{"formula": "Cr5I4P4", "sg": "P3m1", "case": "Te_I (3-fold site), 1/8 substitution", "xc": "DFT (r2SCAN)", "density of states within about 0.4 eV of the Fermi level [states/eV per atom]": 0.267, "spin polarisation near the Fermi level [%]": 60.09, "net spin moment of the cell [μB]": 26.36, "largest spin moment on one atom [μB]": 2.752}
{"formula": "CGe3Si4", "sg": "P-43m", "case": "neutral V_Si, supercell of 32 atoms", "xc": "GFN1-xTB (tight binding)", "density of states within about 0.4 eV of the Fermi level [states/eV per atom]": 0.345}
{"formula": "SrPd2As2", "sg": "I4/mmm", "xc": "TPSS", "density of states within about 0.4 eV of the Fermi level [states/eV per atom]": 0.448}
{"formula": "Ta3NbC3", "sg": "R3m", "case": "Sn substituting for Ta (site 1 of 3), 16.7% Sn", "xc": "DFT-PBEsol", "remark": "doubtful: the average over energy may be far from the value at the Fermi level itself, and can even change the other way", "density of states within about 0.4 eV of the Fermi level [states/eV per atom]": 0.370}
{"formula": "ScAgSn", "sg": "P-62m", "xc": "DFT-PBEsol", "density of states within about 0.4 eV of the Fermi level [states/eV per atom]": 0.300}
{"formula": "beta-tin Si", "case": "neutral V_Si, supercell of 32 atoms", "xc": "DFT-PBE", "remark": "doubtful: the k-mesh, or the interpolation on it, may be too coarse", "density of states within about 0.4 eV of the Fermi level [states/eV per atom]": 0.366}
{"formula": "ordered PtS0.5Se1.5", "sg": "P3m1", "xc": "r²SCAN+rVV10", "density of states within about 0.4 eV of the Fermi level [states/eV per atom]": 0.188}
{"formula": "ordered Ge0.5Si2Sn0.5C2", "sg": "P3m1", "case": "N_C (site 1 of 4), 1/12 substitution", "xc": "GFN1-xTB (tight binding)", "density of states within about 0.4 eV of the Fermi level [states/eV per atom]": 0.122}
{"formula": "AuInSn2", "sg": "P-6m2", "case": "Zn_Au, Zn doping level: 25%", "xc": "LAK", "remark": "doubtful", "density of states within about 0.4 eV of the Fermi level [states/eV per atom]": 0.467}
{"formula": "S2Ta", "case": "Br_S in a sheet, biaxially strained in plane by +1%, doped at 1 in 24", "xc": "WC", "density of states within about 0.4 eV of the Fermi level [states/eV per atom]": 0.538}
{"formula": "NbVN2", "sg": "Pmm2", "case": "Sb substituting for Nb, 12.5% Sb", "xc": "optB88-vdW", "remark": "doubtful: the average over energy may be far from the value at the Fermi level itself, and can even change the other way", "density of states within about 0.4 eV of the Fermi level [states/eV per atom]": 0.181}
{"formula": "ordered W0.5Mo0.5Ge0.5Si1.5", "sg": "Amm2", "case": "neutral W_Mo, supercell of 36 atoms", "xc": "DFT (r2SCAN)", "density of states within about 0.4 eV of the Fermi level [states/eV per atom]": 0.119}
{"formula": "Ta2NbC3", "sg": "P-3m1", "case": "V substituting for Nb, 1 in 4", "xc": "DFT (r2SCAN)", "density of states within about 0.4 eV of the Fermi level [states/eV per atom]": 0.334}
{"formula": "ordered Hf0.5Ti0.5N", "sg": "P3m1", "case": "O_N (site 4 of 6), O doping level: 5.56%", "xc": "vdW-DF2", "density of states within about 0.4 eV of the Fermi level [states/eV per atom]": 0.376}
{"formula": "MoReS8W2", "sg": "Pmm2", "case": "Ta_W (site 1 of 2), 1/4 substitution", "xc": "DFT (LDA)", "density of states within about 0.4 eV of the Fermi level [states/eV per atom]": 0.130}
{"formula": "CrN2Ti", "sg": "R-3m", "case": "W_Ti, 1/7 substitution", "xc": "DFT (r2SCAN)", "density of states within about 0.4 eV of the Fermi level [states/eV per atom]": 0.327, "spin polarisation near the Fermi level [%]": -29.87, "net spin moment of the cell [μB]": 12.84, "largest spin moment on one atom [μB]": 2.215}
{"formula": "NbN", "sg": "Amm2", "case": "Ta substituting for Nb, under -1.2% of biaxial strain in the (10-10) plane, 25% Ta", "xc": "WC", "density of states within about 0.4 eV of the Fermi level [states/eV per atom]": 0.119}
{"formula": "LuCu5", "sg": "I-4m2", "case": "Y substituting for Lu, under -2% of biaxial strain in the (001) plane, 1 in 4", "xc": "DFT-PBE", "density of states within about 0.4 eV of the Fermi level [states/eV per atom]": 0.453}
{"formula": "CoNiSi4", "sg": "Pmmn", "xc": "DFT (LDA)", "density of states within about 0.4 eV of the Fermi level [states/eV per atom]": 0.192}
{"formula": "Ge3Si2Sn", "sg": "P3m1", "xc": "DFT-PBE", "density of states within about 0.4 eV of the Fermi level [states/eV per atom]": 0.083}
{"formula": "Mo3Ir", "sg": "Pm-3n", "case": "Ni substituting for Ir, 1 in 8", "xc": "rSCAN", "density of states within about 0.4 eV of the Fermi level [states/eV per atom]": 1.033}
{"formula": "palladosilicide (Pd2Si)", "case": "Ga_Si (site 2 of 2), Ga doping level: 16.7%", "xc": "rVV10", "density of states within about 0.4 eV of the Fermi level [states/eV per atom]": 0.298}
{"formula": "Si3CGe2", "sg": "Cm", "case": "As substituting for Ge (site 4 of 4), 8.33% As", "xc": "DFT-PBEsol", "density of states within about 0.4 eV of the Fermi level [states/eV per atom]": 0.130}
{"formula": "NbS3SeW", "sg": "P3m1", "case": "neutral S_W, supercell of 24 atoms", "xc": "DFT-PBE", "density of states within about 0.4 eV of the Fermi level [states/eV per atom]": 0.493}
{"formula": "ε-Hf3N2", "case": "W_Hf (3-fold site), 1/21 substitution", "xc": "DFT-PBE", "density of states within about 0.4 eV of the Fermi level [states/eV per atom]": 0.339}
{"formula": "SnPb2Si3Ge6", "sg": "Cm", "xc": "DFT-PBEsol", "density of states within about 0.4 eV of the Fermi level [states/eV per atom]": 0.107, "energy of mixing from SnSiGe2 and PbSiGe2 in the Cm structure [meV/atom]": 4.842}
{"formula": "TaNbRu3Co3", "sg": "P4mm", "xc": "DFT (r2SCAN)", "density of states within about 0.4 eV of the Fermi level [states/eV per atom]": 1.036}
{"formula": "Ta4WC5", "sg": "R-3m", "xc": "DFT-PBE", "density of states within about 0.4 eV of the Fermi level [states/eV per atom]": 0.350}
{"formula": "CrN5Zr4", "sg": "Immm", "xc": "DFT-PBEsol", "density of states within about 0.4 eV of the Fermi level [states/eV per atom]": 0.340, "spin polarisation near the Fermi level [%]": 0.73, "largest spin moment on one atom [μB]": 2.201}
{"formula": "FeMnNi", "sg": "P3m1", "case": "neutral V_Fe, supercell of 27 atoms", "xc": "DFT-PBEsol", "density of states within about 0.4 eV of the Fermi level [states/eV per atom]": 1.467, "spin polarisation near the Fermi level [%]": 0.59, "largest spin moment on one atom [μB]": 0.462}
{"formula": "RhCo", "sg": "P-6m2", "xc": "DFT-PBEsol", "density of states within about 0.4 eV of the Fermi level [states/eV per atom]": 1.232, "spin polarisation near the Fermi level [%]": -6.60, "largest spin moment on one atom [μB]": 1.880}
{"formula": "ordered WGe0.75Si1.25", "sg": "Cm", "case": "Mo_W (site 2 of 4), 1/12 substitution", "xc": "r²SCAN+SOC", "density of states within about 0.4 eV of the Fermi level [states/eV per atom]": 0.140}